First-principles data

TmTiO3Cl in C2/m was studied in r²SCAN shifted to the HSE06 gap, where its static refractive index n(0) equals 2.02, its ε_∞ equals 4.07, its 589 nm refractive index equals 2.06, its long-wavelength birefringence equals 0.062, its double refraction for 589 nm light equals 0.070 and its Abbe number equals 32.
the rubidium sodium palladium fluoride Rb2NaPdF6 in I4/mmm was studied in r²SCAN shifted to the HSE06 gap, where its static refractive index n(0) equals 1.56, its ε_∞ equals 2.44, its 589 nm refractive index equals 1.59, its long-wavelength birefringence equals 0.024, its double refraction for 589 nm light equals 0.019 and its Abbe number equals 30.
the rubidium cadmium fluoride RbCdF3 in R-3c was studied in r²SCAN shifted to the HSE06 gap, where its static refractive index n(0) equals 1.50, its ε_∞ equals 2.26, its 589 nm refractive index equals 1.51, its long-wavelength birefringence equals 0.002, its double refraction for 589 nm light equals 0.002 and its Abbe number equals 74.
Within r²SCAN shifted to the HSE06 gap, ordered LiTa0.5Nb0.5O3 in R3 is found to have a static refractive index n(0) of 2.13, an ε_∞ of 4.53, a 589 nm refractive index of 2.19, a long-wavelength birefringence of 0.055, a double refraction for 589 nm light of 0.060 and an Abbe number of 28.
C12H8O4 in C2/c was studied in r²SCAN+rVV10 shifted to the HSE06 gap, where its static refractive index n(0) equals 1.93, its ε_∞ equals 3.73, its 589 nm refractive index equals 2.04, its long-wavelength birefringence equals 0.689, its double refraction for 589 nm light equals 0.852 and its Abbe number equals 9.6.
intermetallic Na4BaBi2 in R-3m was studied in r²SCAN shifted to the HSE06 gap+SOC, where its static refractive index n(0) equals 3.64, its ε_∞ equals 13.3, its 589 nm refractive index equals 3.14, its long-wavelength birefringence equals 0.059, its double refraction for 589 nm light equals 0.036 and its direct absorption edge (α = 1 μm⁻¹) equals 0.38 eV.
Within r²SCAN shifted to the HSE06 gap, CdZn4Se5 in R3m is found to have a static refractive index n(0) of 2.48, an ε_∞ of 6.14, a 589 nm refractive index of 2.72, a long-wavelength birefringence of 0.021, a double refraction for 589 nm light of 0.055 and a direct absorption edge (α = 1 μm⁻¹) of 2.02 eV.
Within r²SCAN shifted to the HSE06 gap, the magnesium tantalum oxide Mg3Ta2O8 in Cmce is found to have a static refractive index n(0) of 1.86, an ε_∞ of 3.45, a 589 nm refractive index of 1.88, a long-wavelength birefringence of 0.028, a double refraction for 589 nm light of 0.029 and an Abbe number of 46.
K2Bi2Al2O7 in P-3m1 was studied in r²SCAN shifted to the HSE06 gap, where its static refractive index n(0) equals 1.80, its ε_∞ equals 3.24, its 589 nm refractive index equals 1.84, its long-wavelength birefringence equals 0.034, its double refraction for 589 nm light equals 0.043 and its Abbe number equals 25.
Within r²SCAN+rVV10 shifted to the HSE06 gap, C7H14Cl2N4O2Zn in P-1 is found to have a static refractive index n(0) of 1.65, an ε_∞ of 2.71, a 589 nm refractive index of 1.67, a long-wavelength birefringence of 0.141, a double refraction for 589 nm light of 0.151 and an Abbe number of 45.
Within r²SCAN shifted to the HSE06 gap, FrCmO2 in P6_3/mmc is found to have a static refractive index n(0) of 2.06, an ε_∞ of 4.26, a 589 nm refractive index of 2.12, a long-wavelength birefringence of 0.087, a double refraction for 589 nm light of 0.093 and an Abbe number of 24.
Within r²SCAN+rVV10 shifted to the HSE06 gap, BaAsSe2F in P-1 is found to have a static refractive index n(0) of 2.40, an ε_∞ of 5.75, a 589 nm refractive index of 2.64, a long-wavelength birefringence of 0.296, a double refraction for 589 nm light of 0.436 and a direct absorption edge (α = 1 μm⁻¹) of 2.47 eV.
the copper cadmium chloride CuCdCl4 in C2/c was studied in r²SCAN+rVV10 shifted to the HSE06 gap, where its static refractive index n(0) equals 1.89, its ε_∞ equals 3.59, its 589 nm refractive index equals 1.95, its long-wavelength birefringence equals 0.098, its double refraction for 589 nm light equals 0.115 and its Abbe number equals 16.
Within r²SCAN shifted to the HSE06 gap, the rubidium manganese scandium sulfide RbMnScS3 in Cmcm is found to have a static refractive index n(0) of 2.26, an ε_∞ of 5.11, a 589 nm refractive index of 2.42, a long-wavelength birefringence of 0.246, a double refraction for 589 nm light of 0.358 and an Abbe number of 8.8.
Within r²SCAN shifted to the HSE06 gap, Cs2Pd(CO3)2 in C2/m is found to have a static refractive index n(0) of 1.70, an ε_∞ of 2.87, a 589 nm refractive index of 1.73, a long-wavelength birefringence of 0.185, a double refraction for 589 nm light of 0.212 and an Abbe number of 28.
Within r²SCAN+rVV10 shifted to the HSE06 gap, C12H19CuN5O2S in P-1 is found to have a static refractive index n(0) of 1.79, an ε_∞ of 3.21, a 589 nm refractive index of 1.85, a long-wavelength birefringence of 0.286, a double refraction for 589 nm light of 0.308 and an Abbe number of 17.
ScAs3S6 in P2_1/m was studied in r²SCAN+rVV10 shifted to the HSE06 gap, where its static refractive index n(0) equals 3.14, its ε_∞ equals 9.87, its 589 nm refractive index equals 3.77, its long-wavelength birefringence equals 0.403, its double refraction for 589 nm light equals 0.806 and its direct absorption edge (α = 1 μm⁻¹) equals 1.86 eV.
Within r²SCAN+rVV10 shifted to the HSE06 gap, the indium gallium protactinium chloride InGa2PaCl8 in P2/m is found to have a static refractive index n(0) of 1.97, an ε_∞ of 3.89, a 589 nm refractive index of 2.10, a long-wavelength birefringence of 0.148, a double refraction for 589 nm light of 0.222 and a direct absorption edge (α = 1 μm⁻¹) of 2.47 eV.
the beryllium aluminum fluoride BeAlF5 in C2/c was studied in r²SCAN shifted to the HSE06 gap, where its static refractive index n(0) equals 1.35, its ε_∞ equals 1.83, its 589 nm refractive index equals 1.36, its long-wavelength birefringence equals 0.003, its double refraction for 589 nm light equals 0.003 and its Abbe number equals 160.
ordered Rb0.25Li0.75NO3 in R32 was studied in r²SCAN shifted to the HSE06 gap, where its static refractive index n(0) equals 1.62, its ε_∞ equals 2.63, its 589 nm refractive index equals 1.64, its long-wavelength birefringence equals 0.280, its double refraction for 589 nm light equals 0.300 and its Abbe number equals 39.
Within r²SCAN shifted to the HSE06 gap, Na2PmSmS4 in P2/m is found to have a static refractive index n(0) of 2.24, an ε_∞ of 5.01, a 589 nm refractive index of 2.36, a long-wavelength birefringence of 0.123, a double refraction for 589 nm light of 0.153 and an Abbe number of 14.
Within r²SCAN+rVV10 shifted to the HSE06 gap, the silver magnesium indium selenide AgMg2InSe4 in I-42m is found to have a static refractive index n(0) of 2.35, an ε_∞ of 5.50, a 589 nm refractive index of 2.57, a long-wavelength birefringence of 0.022, a double refraction for 589 nm light of 0.054 and a direct absorption edge (α = 1 μm⁻¹) of 2.24 eV.
Within r²SCAN shifted to the HSE06 gap, KBaPdF6 in Cm is found to have a static refractive index n(0) of 1.66, an ε_∞ of 2.74, a 589 nm refractive index of 1.69, a long-wavelength birefringence of 0.067, a double refraction for 589 nm light of 0.079 and an Abbe number of 28.
Within r²SCAN shifted to the HSE06 gap, Ba4HfN4 in P-1 is found to have a static refractive index n(0) of 2.52, an ε_∞ of 6.37, a 589 nm refractive index of 2.84, a long-wavelength birefringence of 0.139, a double refraction for 589 nm light of 0.303 and a direct absorption edge (α = 1 μm⁻¹) of 2.07 eV.
Tl3AsS4 in Pnma was studied in r²SCAN+rVV10 shifted to the HSE06 gap, where its static refractive index n(0) equals 2.66, its ε_∞ equals 7.09, its 589 nm refractive index equals 2.93, its long-wavelength birefringence equals 0.054, its double refraction for 589 nm light equals 0.068 and its direct absorption edge (α = 1 μm⁻¹) equals 2.57 eV. Experiment gives Tl3AsS4 (Pnma) a refractive index of 2.825 (at 633 nm).
α-lithium amidoborane (LiBNH5) was studied in r²SCAN+rVV10 shifted to the HSE06 gap, where its static refractive index n(0) equals 1.63, its ε_∞ equals 2.64, its 589 nm refractive index equals 1.64, its long-wavelength birefringence equals 0.017, its double refraction for 589 nm light equals 0.018 and its Abbe number equals 52.
Within r²SCAN shifted to the HSE06 gap, the barium aluminum iridium oxide Ba4AlIr2O10 in Cmc2_1 is found to have a static refractive index n(0) of 2.74, an ε_∞ of 7.49, a 589 nm refractive index of 1.87, a long-wavelength birefringence of 0.479, a double refraction for 589 nm light of 1.055 and a direct absorption edge (α = 1 μm⁻¹) of 1.19 eV.
Within r²SCAN shifted to the HSE06 gap, Sr2SmCu2GaO7 in Ima2 is found to have a static refractive index n(0) of 2.12, an ε_∞ of 4.48, a 589 nm refractive index of 2.24, a long-wavelength birefringence of 0.310, a double refraction for 589 nm light of 0.439 and an Abbe number of 9.6.
Within r²SCAN shifted to the HSE06 gap, the lithium erbium selenide LiErSe2 in R-3m is found to have a static refractive index n(0) of 2.45, an ε_∞ of 5.99, a 589 nm refractive index of 2.60, a long-wavelength birefringence of 0.106, a double refraction for 589 nm light of 0.143 and a direct absorption edge (α = 1 μm⁻¹) of 3.73 eV.
Within r²SCAN+U+rVV10 shifted to the HSE06 gap, RbKFe2Cl8 in C2/m is found to have a static refractive index n(0) of 1.69, an ε_∞ of 2.86, a 589 nm refractive index of 1.74, a long-wavelength birefringence of 0.038, a double refraction for 589 nm light of 0.045 and an Abbe number of 16.
Within r²SCAN shifted to the HSE06 gap, CaTeF6 in C2/m is found to have a static refractive index n(0) of 1.52, an ε_∞ of 2.32, a 589 nm refractive index of 1.55, a long-wavelength birefringence of 0.001, a double refraction for 589 nm light of 0.001 and an Abbe number of 30.
the lithium erbium thulium sulfide Li4Er3TmS8 in R-3m was studied in r²SCAN shifted to the HSE06 gap, where its static refractive index n(0) equals 2.32, its ε_∞ equals 5.38, its 589 nm refractive index equals 2.43, its long-wavelength birefringence equals 0.095, its double refraction for 589 nm light equals 0.117 and its Abbe number equals 16.